First-principles data

r2SCAN + T-matrix and Boltzmann transport run on 4H-SiC [P63mc], Fe on Si's site, 4H polytype, hexagonal (h) Si site, charge -1, 5 unpaired electrons, no free-carrier scattering, 1e20 defects/cm³, averaged over directions (remark: this method missed its lab check on dopants that give free carriers; leaves out scattering by the defect's spin or reorientation) finished: lattice thermal conductivity at 300 K with defect scattering from the mass difference only = 283 W m⁻¹ K⁻¹